compound	space group	case	functional	remark	result
the reaction TaF5* → TaF4* + F* on Al-terminated Al3Ta(110) precovered with 3.6 CH3CH(CH2)CH3 per nm²	-	1.4 nm² cell	harmonic transition-state theory on optB88-vdW//rev-vdW-DF2	the same calculation in rev-vdW-DF2 missed its lab check on clean surfaces' barriers; the layer rearranges into a higher form than its reference, and a lower one may exist; any barrier to entering the layer is left out; may be too fast, as any rise to the separated fragments isn't counted	log10 γ (reaction probability per gas-phase collision with the surface, no blocking by the layer, 300 °C) 0.0
rhodium silicide (RhSi)	Pnma, #62	free-standing [100] NW (diameter 0.79 nm), 20 atoms per repeat, as Rh10Si10	PBEsol + non-self-consistent spin-orbit coupling on rescaled r²SCAN geometries	partly reconstructed from the ideal cut	electronic DOS per atom at the Fermi energy (smearing applied, Fermi energy in the bandgap) 0.146 states/(eV atom)
HZO (HfZrO4)	Pc, #7	Sc_Hf-W_Hf, an ordered alloy, in its lowest form at each charge	DD-r²SCAN	its two charges lie on unlike sites or axes; not checked against measurements	ε(+/0) − E_v 3.54 eV; dε(+1/0)/dP, referenced to the VBM 2 meV/GPa; pressure coefficient of the energy separation from the (+1/0) level up to the CBM 12 meV/GPa
4H-silicon carbide	-	As_Si-B_C, 4H polytype, charge +1, spin 1/2, on the quasi-cubic site of C and the quasi-cubic site of Si, about C1 symmetry, nucleus: Si with 3 C at 1.88 to 1.89 Å and 1 B at 1.93 Å, 1.93 Å from the atom with the most spin	DD-PBE0 on HSE06 geometries	probably depends on the cell's size	local spin population from Voronoi analysis 0.002 electrons
lithium fluoride (LiF)	Fm-3m, #225	in tension along [111], other stresses relaxed	r²SCAN	not checked against measurements; approximate; only a few wavevectors were tested	σ_true at first loss of stability (elastic instability) 21.8 GPa; nominal tensile strain at the onset of instability 16.1 %
gas-phase protolysis Pt(MeCp)(CH3)3 + (CH3)3CNH2 → Pt((CH3)3CNH)(MeCp)(CH3)2 + CH4	-	-	transition-state theory with Eckart tunneling on ωB97M-V//ωB97X-D3(BJ)	this method missed its lab check on rates	log₁₀ reaction probability per collision (100 °C, high-pressure limit) -33.2; log₁₀ reaction probability per collision (200 °C, high-pressure limit) -27.8; log₁₀ reaction probability per collision (300 °C, high-pressure limit) -24.1; log₁₀ reaction probability per collision (400 °C, high-pressure limit) -21.5
solid Zr(C13H14)(OMe)(Me) (C13H14 has SMILES CC(C)(c1ccc[cH-]1)c1ccc[cH-]1)	-	molecular crystal, space group P21/c, 4 formula units per primitive cell	rev-vdW-DF2	this method missed its lab check on differences between like compounds	ΔE_ZPE (gas minus crystal) -3.3 kJ/mol
AlN(000-1) covered with H	-	reaction AlCH3(g) + H* → AlH(CH3)* (insertion in a surface bond) at a surface N atom, H on three top atoms in four, 1.00 nm² cell	HSE06-D3(BJ)//r²SCAN+rVV10	not checked against measurements	activation energy from the adsorbed state 0.94 eV; energy of the activated complex with the isolated reactants taken as zero -0.82 eV; activation barrier for the reverse reaction 2.19 eV
Zn-O bond cleavage in Zn(OH)(H2O)2-OZn(OH)(H2O)2 (a cluster model for In, Ga, Zn or Sn oxides such as IGZO or ITO) by aqueous HBr	-	3 further explicit waters, etchant at 1 mol/L, its parts already together, a path on which the metal first binds the new group	ωB97M-V/C-PCM//B3LYP-D4	this method missed its lab check; includes the metal's uptake of water; the metal may hold too few waters; forms with a further bridge, which can be much lower, were left out	ΔG(separated reactants → reactant complex) at 25 °C -86.1 kJ/mol; Gibbs free energy of the first transition state (Zn-Br bond formation) relative to the separated reactants at 25 °C -79.1 kJ/mol; ΔG(separated reactants → intermediate) at 25 °C, with the bond still intact and a new ligand other than water on the metal -114.0 kJ/mol
wurtzite gallium nitride	P6_3mc, #186	W_Ga center, charge +2, spin 1/2, about Cs symmetry, nucleus: Ga with 4 N at 1.92 to 2.01 Å, 3.23 Å from the atom with the most spin	PBEsol on HSE06 geometries	-	C_Q(⁶⁹Ga) 24.0 MHz; local spin population from Voronoi analysis 0.017 electrons
amorphous gallium zinc oxide with an atomic Ga:Zn ratio of 5:1	-	Ga atom (with a share of the trapped electrons; neighbours O at 1.88, 1.91 and 1.94 Å; nearest metal Ga at 2.76 Å; 1.49 Å from the defect) at an O vacancy with one H 2.4 Å away (charge -1; as H on metal; the missing O was bonded to 3 Ga; the metals nearest to the vacant site are Ga at 1.5 Å, Ga at 1.7 Å, Ga at 2.1 Å, Ga at 3.1 Å and Zn at 3.4 Å)	r²SCAN ΔSCF	not checked against measurements; a learned potential made the glass; metals trap two of the electrons; without the cell's charged background, about 0.2 eV higher per unit of positive charge	XPS chemical shift ΔE_b of the Ga 2p level relative to its mean in the defect-free film -0.96 eV
Al migration along the hcp Ru (20-21)[1-210] symmetric tilt GB	-	-	GGA-PBEsol	the same calculation in r2SCAN missed its lab check	ΔE_seg (reference: most stable solute site in bulk Ru, negative = segregation favored) -0.63 eV
am-In2O3	-	O atom (bonded to 4 In; 3.35 Å from the defect) at interstitial H (charge -1; as a hydroxyl; nearest metals In at 2.3 Å, In at 2.7 Å, In at 2.7 Å, In at 2.8 Å and In at 3.1 Å)	HSE06 on r²SCAN geometries	such values missed their lab check; a learned potential made the glass; it may ionize in a larger cell; metals trap two of the electrons, and in HSE06 such forms are almost never as stable as charge +1; includes a lasting rearrangement of the glass; the sign means little, as η is near 1	NQCC C_Q for ¹⁷O 2.70 MHz
OH-terminated α-Al2O3(0001) with 15.3 bridging OH nm⁻²	-	band of the symmetric Si-C stretch of CH3 bonded to Si (one mode per cell) at the reacting site before the step O-SiMe3* + ZnEt2 → O-ZnEt* + SiMe3Et (earlier: SiMe3(NMe2) binds at O-H and loses NMe2 as HNMe2), 1.4 nm² cell	GGA-PBEsol	not checked against measurements; rough, from few k-points	I_IR per cell (in-plane, x + y) 50 km/mol
structurally amorphous Ti48C12N40	-	melt-quenched, atoms at rest	r²SCAN + Kubo-Greenwood on PBEsol geometries	this method missed its lab check on glasses; some light atoms bonded to each other; a learned potential made the glass	resistivity at 0 K 294 micro-ohm cm
gaseous CrO2Et2⁺	-	doublet, rearranged, cation of: diethyldioxochromium	ωB97X-D3(BJ)	-	zero-point energy 3.829 eV